First-principles data

Within harmonic transition-state theory on optB88-vdW//rev-vdW-DF2, the MoO(CH₃)Cl₃* + H* → MoOCl₃* + CH₄* step on the (110) surface of Mo (remark: the same calculation in rev-vdW-DF2 missed its lab check on barriers; only an estimate, as no saddle converged; a reactant or product has no intact minimum) is found to have a log10 of the reverse reaction rate per site in s⁻¹ at unit coverages and 300 °C of 0.7. SiI₃N(C(CH₃)(NCH₃))(CH₃)* → Me-amd* + SiI₃* on the Ni/Si-terminated NiSi(111) surface (Me-amd: N,N'-dimethylacetamidinate) was studied in harmonic transition-state theory on rev-vdW-DF2 (remark: this method missed its lab check on barriers; a lower path, on which other bonds change too, may exist; only an estimate, as no saddle converged), where its log10 of the reverse reaction rate per site in s⁻¹ at unit coverages and 300 °C equals -11.7 and its log10 of the fraction of gas-phase collisions with the surface that lead to reaction at 300 °C equals -4.4. the reaction of adsorbed Al(C₂H₅)₂ with adsorbed TiBr₄ to give adsorbed Al(C₂H₅)₂Br and adsorbed TiBr₃ on Al-terminated γ-TiAl(110) was studied in harmonic transition-state theory on optB88-vdW//rev-vdW-DF2 (remark: the same calculation in rev-vdW-DF2 missed its lab check on barriers; the program warned about an electronic state; a reactant or product has no intact minimum), where its log10 of the reverse reaction rate per site in s⁻¹ at unit coverages and 300 °C equals 11.8. Within harmonic transition-state theory on r²SCAN+rVV10//rev-vdW-DF2, bond scission in MoO(HCl)(NH)Cl₂* to give MoO(NH)Cl₂* and HCl* on a β-Mo₂N(001) slab terminated by Mo and N atoms (remark: the same calculation in rev-vdW-DF2 missed its lab check on barriers; a lower minimum than the products' lies just after the saddle; only an estimate, as no saddle converged) is found to have a log10 of the reverse reaction rate per site in s⁻¹ at unit coverages and 300 °C of 9.4. SiCl₂(ads) → SiCl(ads) + Cl(ads) on TiSi₂(111) (C54 phase, Si termination, Si precoverage 17.6 nm⁻²) (in-plane cell area 1.36 nm²) was studied in harmonic transition-state theory on RPBE//rev-vdW-DF2 (remark: the surface itself rearranges; the layer rearranges into a lower form than its reference; an adsorbed state may be short-lived; the layer has a lower arrangement that the search missed; the search may have missed a lower arrangement of the layer), where its log10 of the reverse reaction rate per site in s⁻¹ at unit coverages and 300 °C equals 6.0. the dissociation of adsorbed SiCl₄ into adsorbed SiCl₃ and Cl on O-covered, Si-terminated tetragonal MoSi₂(112) (12.1 O nm⁻²) (in-plane cell area 1.24 nm²) was studied in harmonic transition-state theory on r²SCAN+rVV10//rev-vdW-DF2 (remark: the same calculation in rev-vdW-DF2 missed its lab check on clean surfaces' barriers; the surface itself rearranges; the layer rearranges into a lower form than its reference; the layer has a lower arrangement that the search missed; may include a further rebuilding of the surface), where its log10 of the reverse reaction rate per site in s⁻¹ at unit coverages and 300 °C equals -2.3. SiI₂N(C(CH₃)(NCH₃))(CH₃)* + I* formation from SiI₃N(C(CH₃)(NCH₃))(CH₃)* on (100)-oriented, nickel-terminated δ-Ni₂Si (axes chosen so that b < a < c) was studied in harmonic transition-state theory on RPBE//rev-vdW-DF2, where its log10 of the reverse reaction rate per site in s⁻¹ at unit coverages and 300 °C equals -4.9 and its log10 of the fraction of gas-phase collisions with the surface that lead to reaction at 300 °C equals -8.9. the reaction SiI3CH2CHCH2* → CH2CHCH2* + SiI3* on Si-terminated NiSi2(111) was studied in harmonic transition-state theory on RPBE//rev-vdW-DF2 (remark: only an estimate, as no saddle converged), where its log10 of the reverse reaction rate per site in s⁻¹ at unit coverages and 300 °C equals 1.4 and its log10 of the fraction of gas-phase collisions with the surface that lead to reaction at 300 °C equals -15.1. the Al(CH₃)₂Cl₂* + RuCl₃* → Ru(CH₃)Cl₃* + Al(CH₃)Cl₂* step on the (100) surface of RuAl with Al termination was studied in harmonic transition-state theory on RPBE//rev-vdW-DF2 (remark: the barrier may be far too high, as the path may not begin at the reactant's lowest pose; only an estimate, as no saddle converged), where its log10 of the reverse reaction rate per site in s⁻¹ at unit coverages and 300 °C equals -1.5. Within harmonic transition-state theory on RPBE//rev-vdW-DF2, the reaction SiI3CH3* → SiI2CH3* + I* on Si-terminated PtSi(011) (axes b < a < c) is found to have a log10 of the reverse reaction rate per site in s⁻¹ at unit coverages and 300 °C of -3.3 and a log10 of the fraction of gas-phase collisions with the surface that lead to reaction at 300 °C of -10.2. Within harmonic transition-state theory on RPBE//rev-vdW-DF2, surface decomposition of CF₃CCHC(CF₃)O* to CF₃CCHC(CF₂)O* + F* on the Al termination of θ-CuAl₂(001) is found to have a log10 of the reverse reaction rate per site in s⁻¹ at unit coverages and 300 °C of -6.7. the surface step SiClF₃(ads) → SiClF₂(ads) + F(ads) on CsCl-structured RuSi(110) with mixed Ru/Si termination was studied in harmonic transition-state theory on RPBE//rev-vdW-DF2 (remark: the saddle is mainly another motion than the bond's breaking), where its log10 of the reverse reaction rate per site in s⁻¹ at unit coverages and 300 °C equals -1.2 and its log10 of the fraction of gas-phase collisions with the surface that lead to reaction at 300 °C equals -17.3. the surface reaction SiI_ads → I_ads + Si_ads on the Si termination of IrSi(011) (unit cell with b < a < c) was studied in harmonic transition-state theory on optB88-vdW//rev-vdW-DF2 (remark: the same calculation in rev-vdW-DF2 missed its lab check on barriers), where its log10 of the reverse reaction rate per site in s⁻¹ at unit coverages and 300 °C equals 10.8. Within harmonic transition-state theory on optB88-vdW//rev-vdW-DF2, the reaction SiHOH* → SiOH* + H* on Ru(10-11) (remark: the same calculation in rev-vdW-DF2 missed its lab check on barriers) is found to have a log10 of the reverse reaction rate per site in s⁻¹ at unit coverages and 300 °C of 5.5. Within harmonic transition-state theory on RPBE//rev-vdW-DF2, the reaction BH2N(C(CH3)(NCH(CH3)2))(CH(CH3)2)* → iPr-amd* + BH2* on Co(0001) (iPr-amd: N,N'-diisopropylacetamidinate) is found to have a log10 of the reverse reaction rate per site in s⁻¹ at unit coverages and 300 °C of 9.7 and a log10 of the fraction of gas-phase collisions with the surface that lead to reaction at 300 °C of -16.8. Within harmonic transition-state theory on optB88-vdW//rev-vdW-DF2, the reaction TiBr* + H* → Ti* + HBr* on Al-terminated Al3Ti(110) (remark: the same calculation in rev-vdW-DF2 missed its lab check on barriers; the saddle is mainly another motion than the bond's breaking) is found to have a log10 of the reverse reaction rate per site in s⁻¹ at unit coverages and 300 °C of 11.2. Within harmonic transition-state theory on optB88-vdW//rev-vdW-DF2, the reaction Al(N(CH3)3)* → Al* + N(CH3)3* on Rh(111) precovered with 9.9 AlCl per nm² (1.01 nm² cell) (remark: the same calculation in rev-vdW-DF2 missed its lab check on clean surfaces' barriers; the layer rearranges into a higher form than its reference, and a lower one may exist; the saddle has no imaginary mode on a rigid slab; the surface itself rearranges; may be too fast, as any rise to the separated fragments isn't counted) is found to have a log10 of the reverse reaction rate per site in s⁻¹ at unit coverages and 300 °C of 3.4. Within harmonic transition-state theory on rev-vdW-DF2, Cl* + Si₂H₆* → HCl* + SiH₃SiH₂* on Si-terminated Mo₅Si₃(110) (remark: this method missed its lab check on barriers; only an estimate, as no saddle converged; a reactant or product has no intact minimum) is found to have a log10 of the reverse reaction rate per site in s⁻¹ at unit coverages and 300 °C of 7.1. SiH(CH₃)₂* → Si(CH₃)₂* + H* on Ni(111) was studied in harmonic transition-state theory on optB88-vdW//rev-vdW-DF2 (remark: the same calculation in rev-vdW-DF2 missed its lab check on barriers), where its log10 of the reverse reaction rate per site in s⁻¹ at unit coverages and 300 °C equals 11.1. the reaction Co(Me-amd)* → Co(CH3NC(CH3)NCH2)* + H* on Al/Co-terminated CoAl(110) (Me-amd: N,N'-dimethylacetamidinate) was studied in harmonic transition-state theory on r²SCAN+rVV10//rev-vdW-DF2 (remark: the same calculation in rev-vdW-DF2 missed its lab check on barriers; the energy of spin polarization is rev-vdW-DF2's; the program warned about an electronic state; the slab's lower magnetic state isn't used), where its log10 of the reverse reaction rate per site in s⁻¹ at unit coverages and 300 °C equals 2.4. Within harmonic transition-state theory on optB88-vdW//rev-vdW-DF2, the reaction SiI2CH2CHCH2* → CH2CHCH2* + SiI2* on Co/Si-terminated CoSi(100) (remark: the same calculation in rev-vdW-DF2 missed its lab check on barriers; close to its periodic image, so may depend on the cell's size) is found to have a log10 of the reverse reaction rate per site in s⁻¹ at unit coverages and 300 °C of 3.7. the reaction Al(CH3CH(CH2)CH3)2* + RhCl(PF3)2* → Al(CH3CH(CH2)CH3)2Cl* + Rh(PF3)2* on Al/Rh-terminated RhAl(110) was studied in harmonic transition-state theory on rev-vdW-DF2 (remark: this method missed its lab check on barriers; an adsorbate has partly split; no saddle, as the path falls straight to the products), where its log10 of the reverse reaction rate per site in s⁻¹ at unit coverages and 300 °C equals 4.8. the surface reaction WF₆_ads + Si_ads → WF₅_ads + SiF_ads on Si-terminated tetragonal WSi₂(112) was studied in harmonic transition-state theory on RPBE//rev-vdW-DF2 (remark: the surface itself rearranges; DFT didn't follow the whole path), where its log10 of the reverse reaction rate per site in s⁻¹ at unit coverages and 300 °C equals 1.2. Within harmonic transition-state theory on rev-vdW-DF2, the reaction CH* → C* + H* on Al/Sc-terminated Al3Sc(111) precovered with 14.6 N per nm² (in-plane cell area 1.16 nm²) (remark: this method missed its lab check on clean surfaces' barriers; the surface itself rearranges; the layer rearranges into a higher form than its reference, and a lower one may exist; the layer rearranges into a lower form than its reference; the layer has a lower arrangement that the search missed; the barrier may be too high, as the path starts above the reactants' lowest state; counts from the reactant's rearranged layer; may include a further rebuilding of the surface) is found to have a log10 of the reverse reaction rate per site in s⁻¹ at unit coverages and 300 °C of -11.2.